Simulation summary

Mg4RhAg3 (P4/mmm)
functional: PBEsol+DMFT
largest lasting moment of a d shell in the paramagnet: 0.026 μB
largest instantaneous moment of a d shell: 0.944 μB
mass enhancement of the quasiparticles: 1.022

Nb4V2C3, slab cut parallel to the (10-10) plane, about 9 Å thick ({11-20} on the underlying hexagonal axes)
functional: PBEsol+DMFT
largest lasting moment of a d shell in the paramagnet: 0.423 μB
largest instantaneous moment of a d shell: 1.888 μB
mass enhancement of the quasiparticles: 1.220

6R-TaSe2, Cr atom occupying a Ta lattice site (Cr(Ta)) (site 1 of 2), 1 in 8
functional: PBEsol+DMFT
largest lasting moment of a d shell in the paramagnet: 3.026 μB
largest instantaneous moment of a d shell: 3.296 μB

Sc6CrTe2 (P-62m)
functional: PBEsol+DMFT
largest lasting moment of a d shell in the paramagnet: 0.373 μB
largest instantaneous moment of a d shell: 2.194 μB

Sr2CuFeO3S (P4/nmm)
functional: PBEsol+DMFT
largest lasting moment of a d shell in the paramagnet: 4.646 μB
largest instantaneous moment of a d shell: 4.679 μB

Zr2NiP2 (P63/mmc)
functional: PBEsol+DMFT
largest lasting moment of a d shell in the paramagnet: 0.022 μB
largest instantaneous moment of a d shell: 0.959 μB
mass enhancement of the quasiparticles: 1.024

Sr2MnS2F2 (P-4m2), neutral Mn on the Sr site (Mn(Sr)), 28-atom cell
functional: PBEsol+DMFT
largest lasting moment of a d shell in the paramagnet: 4.924 μB
largest instantaneous moment of a d shell: 4.932 μB

τ-MnAl (P4/mmm), Nb atom occupying an Al lattice site (Nb(Al)), 25% Nb
functional: PBEsol+DMFT
largest lasting moment of a d shell in the paramagnet: 2.185 μB
largest instantaneous moment of a d shell: 2.778 μB

Co2FeSi (Fm-3m)
functional: PBEsol+DMFT
largest lasting moment of a d shell in the paramagnet: 2.519 μB
largest instantaneous moment of a d shell: 2.724 μB

NbV3As4Te4 (C2)
functional: PBEsol+DMFT
largest lasting moment of a d shell in the paramagnet: 1.197 μB
largest instantaneous moment of a d shell: 2.178 μB
mass enhancement of the quasiparticles: 1.855

Co4Pt3 (I4/mmm), (100) surface, 4.0 Å film
functional: PBEsol+DMFT
largest lasting moment of a d shell in the paramagnet: 1.692 μB
largest instantaneous moment of a d shell: 1.935 μB
mass enhancement of the quasiparticles: 4.444

RuCo4Si5 (Cmmm)
functional: PBEsol+DMFT
largest lasting moment of a d shell in the paramagnet: 0.257 μB
largest instantaneous moment of a d shell: 1.382 μB
mass enhancement of the quasiparticles: 1.448

FePt2Au (P4/mmm)
functional: PBEsol+DMFT
largest lasting moment of a d shell in the paramagnet: 2.688 μB
largest instantaneous moment of a d shell: 2.894 μB

Ba2NiP (R3m), (11-20)-oriented surface, 4.1 Å film
functional: PBEsol+DMFT
largest lasting moment of a d shell in the paramagnet: 0.048 μB
largest instantaneous moment of a d shell: 0.867 μB
mass enhancement of the quasiparticles: 1.031

RbVBr3, slab cut parallel to the (10-10) plane, about 13 Å thick, with Na for the outermost Rb
functional: PBEsol+DMFT
largest lasting moment of a d shell in the paramagnet: 2.955 μB
largest instantaneous moment of a d shell: 3.047 μB

W3CrCN3 (P3m1), neutral interstitial H atom (H(i)), 32-atom cell
functional: PBEsol+DMFT
largest lasting moment of a d shell in the paramagnet: 0.637 μB
largest instantaneous moment of a d shell: 2.086 μB

NiTeO2 (R-3m), neutral O vacancy defect (Vac(O)), 32-atom cell
functional: PBEsol+DMFT
largest lasting moment of a d shell in the paramagnet: 1.867 μB
largest instantaneous moment of a d shell: 1.909 μB

Mn6FeCo5 (Immm), (001)-oriented surface, 11.9 Å film
functional: PBEsol+DMFT
largest lasting moment of a d shell in the paramagnet: 3.590 μB
largest instantaneous moment of a d shell: 3.739 μB

Sr2Cu3NiAs4 (P-4m2), neutral As vacancy defect (Vac(As)) (site 2 of 3), 30-atom cell
functional: PBEsol+DMFT
largest lasting moment of a d shell in the paramagnet: 0.231 μB
largest instantaneous moment of a d shell: 0.989 μB

Sr2ScRuO6 (R-3), N atom occupying an O lattice site (N(O)), 1 in 18
functional: PBEsol+DMFT
remark: not the ground state
largest lasting moment of a d shell in the paramagnet: 2.379 μB
largest instantaneous moment of a d shell: 2.688 μB

Cr8N (P42/mnm)
functional: PBEsol+DMFT
largest lasting moment of a d shell in the paramagnet: 0.382 μB
largest instantaneous moment of a d shell: 2.043 μB

FeCo5 (P4/mmm)
functional: PBEsol+DMFT
largest lasting moment of a d shell in the paramagnet: 1.971 μB
largest instantaneous moment of a d shell: 2.495 μB

Ti4Ir2Co (R-3m)
functional: PBEsol+DMFT
largest lasting moment of a d shell in the paramagnet: 0.489 μB
largest instantaneous moment of a d shell: 1.609 μB

Fe3Co3Ni (Fmm2)
functional: PBEsol+DMFT
largest lasting moment of a d shell in the paramagnet: 2.082 μB
largest instantaneous moment of a d shell: 2.526 μB

LaNiN (P42/mmc)
functional: PBEsol+DMFT
largest lasting moment of a d shell in the paramagnet: 0.024 μB
largest instantaneous moment of a d shell: 0.873 μB

Sc3TaCo4 (P4/mmm), Pt atom occupying a Co lattice site (Pt(Co)) (8-fold site), 1 in 16
functional: PBEsol+DMFT
largest lasting moment of a d shell in the paramagnet: 0.408 μB
largest instantaneous moment of a d shell: 1.467 μB

MnCo2Al (Fm-3m), Au atom occupying a Co lattice site (Au(Co)), 1 in 16
functional: PBEsol+DMFT
largest lasting moment of a d shell in the paramagnet: 3.302 μB
largest instantaneous moment of a d shell: 3.508 μB

Ti6CuTe2, (10-10) film, about 12 Å thick (on the ordered crystal's own axes), with Hf for the outermost Ti
functional: PBEsol+DMFT
largest lasting moment of a d shell in the paramagnet: 0.381 μB
largest instantaneous moment of a d shell: 1.710 μB
mass enhancement of the quasiparticles: 1.230

Mn2FeNi2 (C2/m)
functional: PBEsol+DMFT
largest lasting moment of a d shell in the paramagnet: 1.731 μB
largest instantaneous moment of a d shell: 2.340 μB
mass enhancement of the quasiparticles: 2.532

Ru4Ag2Cu5Ni (Cm)
functional: PBEsol+DMFT
largest lasting moment of a d shell in the paramagnet: 0.466 μB
largest instantaneous moment of a d shell: 1.590 μB
mass enhancement of the quasiparticles: 1.443

PtNi4 (I4/m)
functional: PBEsol+DMFT
largest lasting moment of a d shell in the paramagnet: 0.330 μB
largest instantaneous moment of a d shell: 1.052 μB
mass enhancement of the quasiparticles: 2.072

FeCoPtNi (I-4m2)
functional: PBEsol+DMFT
largest lasting moment of a d shell in the paramagnet: 2.534 μB
largest instantaneous moment of a d shell: 2.772 μB